Computed values

Within r2SCAN+rVV10 on r2SCAN geometries, cleavage fracture along a (100) sheet of H_i defects in cubic Mo (molybdenum) in Im-3m, #229 (1 H per 2 primitive in-plane unit cells (planar density 5.03 × 10¹⁴ cm⁻²), electrically neutral cell, fracture plane between layers initially 1.58 Å apart) (remark: not checked against measurements; r2SCAN probably overstates the clean faces' magnetism) is found to have a change in the rigid work of separation per H atom (from the pure crystal's) of -1.54 eV, a peak traction (in rigid separation, estimated at r2SCAN's peak opening) of 38.5 GPa and a relative change in the peak traction (from the pure crystal's, estimated at r2SCAN's peak opening) of -13.7 %.